First-principles data

N-site C (C_N) in TaSr2N3 (space group Cmc2_1, no. 36) (4a site (0, 0.39, 0.13), most favorable growth conditions for the defect) was studied in r²SCAN with HSE06 band edges, where its formation energy with Fermi level in mid gap equals 1.59 eV.

Within hybrid DFT (HSE06), C on N's site next to Zn on Al's site in wurtzite AlN (space group P63mc) (remark: another spin is within 0.1 eV) is found to have a net spin moment (charge 0) of 0 μB.

A neutral In vacancy in Zr2Cu2In (space group P42/mnm) (In-rich) was studied in DFT (r2SCAN) (remark: ends as Cu on In's site beside a vacancy of Cu), where its unrelaxed formation energy equals 3.59 eV and its change of net moment equals 0.5 μB.

Within r²SCAN with HSE06 band edges, a Mg monovacancy (V_Mg) in ZnMgS2 (space group P-4m2, no. 115) (at the allowed chemical potentials that minimize its formation energy) (remark: further charges may be stable) is found to have a formation energy with Fermi level in mid gap of 1.77 eV.

Within hybrid DFT (HSE06), interstitial Zr diffusion in zinc-blende gallium phosphide (net charge 0, unpaired electrons: 2) is found to have a migration barrier (in all three dimensions) of 1.54 eV.

Within DFT (r2SCAN), the (001) Ag2Ca surface (space group Imma, no. 74) (Ca termination above 2 Ag) is found to have a surface energy of 0.90 J/m2.

A randomly substituted solid solution of Cu0.333Ag2.667PSe4 (space group Pmn2_1, no. 31) was studied in DFT (r2SCAN), where its mixing energy equals 5.0 meV/atom, its interaction parameter equals 0.135 eV per shared site, its density equals 5.66 g/cm³ and its volume above Vegard's law equals 0.5 %.

A single vanadium impurity atom in MnLaSi2 (space group Cmcm, no. 63) was studied in DFT (r2SCAN) (remark: it replaces Mn; with a chemical potential of -0.53 eV for the replaced atom), where its heat of solution from its element equals -0.60 eV.

Within r²SCAN with HSE06 band edges, N vacancy in γ-Si3N4 (space group Fd-3m) (in the growth that favours it most) is found to have a formation energy with Fermi level in mid gap of 2.10 eV.

Within DFT (r2SCAN), a randomly substituted solid solution of V0.75Al0.25B2 (space group P6/mmm, no. 191) is found to have a mixing energy of 18.1 meV/atom, an interaction parameter of 0.290 eV per shared site, a density of 4.67 g/cm³ and a volume above Vegard's law of -0.6 %.

Within r²SCAN with HSE06 band edges, Mg-site Al (Al_Mg) in olivine-type Mg2SiSe4 (4a site (0, 0, 0), most favorable growth conditions for the defect) (remark: further charges may be stable) is found to have a formation energy with Fermi level at valence band top (charge +1) of -0.96 eV, a formation energy with Fermi level at valence band top (charge -1) of 4.73 eV, a formation energy with Fermi level at valence band top (charge -2) of 8.18 eV and a formation energy with Fermi level at valence band top (charge -3) of 11.54 eV.

the (10-1) Ba2YbB2O6Cl surface (space group P2_1/m, no. 11) (Ba (out of BaO) termination above O, O (out of BaO) and B) was studied in DFT (r2SCAN), where its outer atoms move out from slab middle (Ba) equals -0.08 Å.

Within r²SCAN+rVV10 with HSE06 band edges, Mg on Cu's site in Cu2In2Te3S (space group C2) (in the growth that favours it most) is found to have a formation energy with Fermi level at valence band top (charge +1) of 0.44 eV, a formation energy with Fermi level at valence band top (charge 0) of 1.42 eV and a formation energy with Fermi level at valence band top (charge -1) of 3.10 eV.

A Si monovacancy (V_Si) in titanite-type AlCaSiO4F was studied in r²SCAN with HSE06 band edges (remark: further charges may be stable), where its transition level above valence band (0/-2) equals 2.85 eV, its transition level below conduction band (0/-2) equals 4.42 eV, its transition level above valence band (-2/-3) equals 3.57 eV, its transition level below conduction band (-2/-3) equals 3.70 eV, its transition level above valence band (-3/-4) equals 4.29 eV and its transition level below conduction band (-3/-4) equals 2.98 eV.

the (0001) Sn6Mn6Tb surface (space group P6/mmm, no. 191) (a half-occupied layer of Sn termination above Sn) was studied in DFT (r2SCAN), where its tensile surface stress averaged over directions equals 1.6 N/m.

S on N's site in ZnCN2 (space group I-42d) (in equilibrium with the phases into which the crystal would decompose) was studied in r²SCAN with HSE06 band edges (remark: further charges may be stable), where its formation energy with Fermi level at valence band top (charge +1) equals 0.84 eV, its formation energy with Fermi level at valence band top (charge 0) equals 3.67 eV and its formation energy with Fermi level at valence band top (charge -1) equals 6.37 eV.